With DFT-r2SCAN, we obtain for the (011) CaMg2Rh surface in Pnma (terminated by CaMg over Rh) a surface formation energy of 0.8 J m-2.

With r2SCAN with HSE06 band edges, we obtain for a substitutional Cr impurity at the Sn site (CrSn) in chalcopyrite As2BeSn an acceptor ionization energy (-1/0) of 0.53 eV, a (-1/0) acceptor level below the conduction band of 0.80 eV, a (-2/-1) double acceptor level above the valence band of 1.25 eV and a (-2/-1) double acceptor level below the conduction band of 0.09 eV.

Calculations on the (100) MgNiO3 surface in Pnma (terminated by 2 O over Mg) with r2SCAN+U yield a surface formation energy of 1.8 J m-2.

With r2SCAN+rVV10, we obtain for AuAlS2 in Pccm a calculated bandgap energy of 1.6 eV.

Calculations on the (110) AgCa4Rh surface in C2/c (terminated by Ag over Ca) with DFT-r2SCAN yield an electron work function of 2.9 eV.

Calculations on a substitutional Ta impurity at the In site (TaIn) in GaInO4Zn in R3m (under the most favorable growth conditions for the defect) with r2SCAN with HSE06 band edges (remark: further charges may be stable) yield a formation energy with the Fermi level at midgap of -1.40 eV.

Calculations on the (100) Ba2FeO6Ta surface in Fm-3m (terminated by half a layer of Ba2O2 over FeTaO4) with r2SCAN+U yield a calculated surface band gap of 2.32 eV.

Calculations on the (010) NiSnTe surface in Pmn21 (terminated by Te over Ni) with DFT-r2SCAN yield an electron work function of 5.0 eV.

With r2SCAN+rVV10, we obtain for the (101) surface of MgInBr3 in Pnma (ending in In over Br, In, 2 Br and Mg, from the bulk band edges) an E_vac − E_CBM of 2.9 eV.

Calculations on a substitutional Ca impurity at the Ga site complexed with a substitutional Al impurity at the Ga site (CaGa–AlGa) in monoclinic Ga2O3 with DFT-r2SCAN yield a (0/+1) donor level above the valence band of -0.10 eV and an acceptor ionization energy (-1/0) of 0.22 eV.

Calculations on the (100) surface of TiFeRhGa in F-43m (ending in TiGa over FeRh) with DFT-r2SCAN yield an electron work function of 3.9 eV.

With DFT-r2SCAN, we obtain for a substitutional Si impurity at the Ge site complexed with a substitutional N impurity at the O site (SiGe–NO) in rutile GeO2 in P42/mnm (remark: N_O–Si_Ge(+5) may not be converged; N_O–Si_Ge(+4) has rearranged away from the named sites) a (+4/+5) transition level above the valence band of -0.52 eV.

Calculations on the (112) cristobalite-type AsBO4 surface in I-4 (terminated by O over BAs, from the bulk band edges) with DFT-r2SCAN yield an E_vac − E_CBM of 5.3 eV.

With DFT-r2SCAN, we obtain for O11Sr4Ti4 in Amm2 a magnetic polarization J of 0.090 T and a spin polarization at the Fermi level of 58 %.

With DFT-r2SCAN, we obtain for the (001) La2O5Zn2 surface in Pnma (terminated by 2 O over 2 O, O and Zn) a calculated surface band gap of 1.95 eV.

With r2SCAN+rVV10, we obtain for a dilute P solute in SrMnBi2 in I4/mmm (remark: it replaces Bi; with a chemical potential of -0.29 eV for the replaced atom) a solution energy E_sol (elemental solute reference) of -1.04 eV.

With DFT-HSE06, we obtain for H at an interstitial site (H_i) in IrSSi in P21/c (remark: further charges may be stable) a (-1/+1) transition level above the valence band of 1.27 eV and a (-1/+1) transition level below the conduction band of 0.54 eV.

With r2SCAN with HSE06 band edges, we obtain for a substitutional C impurity at the O site (CO) in Bi2O6Se in Ccce (lattice site 16i, frac. coords [0.16, 0.18, 0.41]) (remark: further charges may be stable) an unpaired-electron count n_unp at a net charge of +2 of 0.00, an unpaired-electron count n_unp at a net charge of +1 of 1 and an unpaired-electron count n_unp at a net charge of 0 of 0.00.

With r2SCAN+rVV10, we obtain for the (10-2) BiSbTe3 surface in P21/m (terminated by Te over BiTe, Sb and Te) a surface relaxation Δz of the outer Te atoms (relative to the slab center, outward positive) of 0.24 Å.

With r2SCAN with HSE06 band edges, we obtain for the N vacancy (VN) in Br3Li6N in Ibca (Wyckoff position 8b at (0.25, 0.25, 0.25), most favourable chemical potential limit for the defect) (remark: further charges may be stable) a formation energy with the Fermi level at midgap of 0.59 eV.

Calculations on Mg on Bi's site in α-Bi2O2(SeO3) in Aem2 (site 4c at 0.38 0.25 0.47) with r2SCAN+rVV10 with HSE06 band edges (remark: further charges may be stable) yield a zero-phonon line for electron capture in charge state 0 of 3.35 eV, a relaxation energy for electron capture in charge state 0 of 1.26 eV, an avg. phonon energy (e⁻ capture at q = 0) of 40 meV, a Huang–Rhys factor (lower bound) for electron capture in the 0 charge state of 31.2, a classical barrier height Eb for radiationless electron capture at defect charge 0 of 0.86 eV and a vertical emission energy for radiative electron capture by the 0 state of 2.08 eV.

Calculations on the Se vacancy (VSe) in AlBa2Se5Y in P-1 (lattice site 2i, frac. coords [0.01, 0.76, 0.51]) with r2SCAN+rVV10 with HSE06 band edges (remark: further charges may be stable) yield a (+1/+2) double donor level above the valence band of 1.28 eV, a (+1/+2) double donor level below the conduction band of 1.25 eV, a (0/+1) donor level above the valence band of 1.41 eV and a donor ionization energy (0/+1) of 1.12 eV.

With DFT-r2SCAN, we obtain for the (001) D022 Pd3Ta surface in I4/mmm (terminated by half a layer of Pd over TaPd) an electron work function of 4.3 eV.

Calculations on C on O's site next to Y on Hf's site in monoclinic HfO2 in P21/c with DFT-HSE06 yield a total magnetization for charge state q = +3 of 0 Bohr magnetons, a total magnetization for charge state q = +2 of 1 Bohr magnetons, a total magnetization for charge state q = 0 of 1 Bohr magnetons, a total magnetization for charge state q = -2 of 1 Bohr magnetons and a total magnetization for charge state q = -3 of 0 Bohr magnetons.